* ordered ZnTe₀.₂₅Se₀.₇₅(100) surface (No. 215), terminated by half a plane of Zn, with 2 Se beneath, from the bulk band edges: r2SCAN+rVV10 electron affinity χ 3.95 eV
* cubic yttrium sesquioxide, P-for-O substitution: r2SCAN with HSE06 band edges (remark: further charges may be stable) emission FWHM at 300 K for hole capture in charge state -1 0.59 eV
* Ba3MgSb2O9 (P63/mmc): r2SCAN with HSE06 band edges p-type pinning level above the valence band edge 0.95 eV, depth of the n-type pinning level below EC 0.84 eV
* Pr2(HPO3)3·H2O (P21/c), Zr on Pr's site, site 4e at 0.09 0.21 0.46, in equilibrium with the phases into which the crystal would decompose: r2SCAN with HSE06 band edges formation energy with the Fermi level at midgap 1.12 eV
* Cu2ZnSn0.375Ge0.625S4 (Pmn21), random alloy: r2SCAN meta-GGA V/N 19.0 Å^3/atom
* LiZn(CO₃)(OH) (No. 31), Al-for-Zn substitution, at the defect's most favorable μ limit: r2SCAN with HSE06 band edges (remark: further charges may be stable) defect formation energy of the +1 charge state for EF at the valence band edge -1.71 eV, defect formation energy of the 0 charge state for EF at the valence band edge 2.14 eV, defect formation energy of the -1 charge state for EF at the valence band edge 8.30 eV
* alpha-dibismuth tritelluride, Bi vacancy defect: r2SCAN+rVV10 with HSE06 band edges charge-state transition level (+/3-) referenced to the VBM 0.30 eV, charge-state transition level (+/3-) under the CBM 0.55 eV
* Ti₄O₅(101) surface (No. 87), O-terminated, with Ti beneath: r2SCAN meta-GGA E_vac − EF 3.00 eV